Computed values

RPBE//r2SCAN+rVV10 gives the reaction O-H* + O-GaMe2* → (O)2GaMe* + CH4 (later ligand exchange; following O-H* + GaMe3 → O-GaMe2* + CH4; the grafted Ga is bonded to one O and one OH of the surface) on OH-terminated amorphous SiO$_2$ (4.1 OH/nm²) (cell cross-section 1.45 nm² parallel to the surface) (remark: r2SCAN+rVV10 missed its lab check on barriers; one patch of a glass that a learned potential made) an activation energy of 1.24 eV and a reverse activation barrier measured from the adsorbed final state of 1.58 eV.

RPBE//r2SCAN+rVV10 predicts that the etch step (*Si)SiCl3 + *Si-Cl → *Si-*Si + SiCl4(g), where the two that stay were already bonded before the step (SiCl4 leaving, with a neighbour's Cl; once the site has reacted with 2 HCl) on Si(111) capped by a monolayer of Cl, one on each topmost Si (simulation cell with a 1.15 nm² cross-section parallel to the surface) (remark: r2SCAN+rVV10 missed its lab check on barriers; includes the strain of a crowded layer) has an activation energy of -0.21 eV and a reverse reaction barrier with the products still adsorbed of 1.55 eV.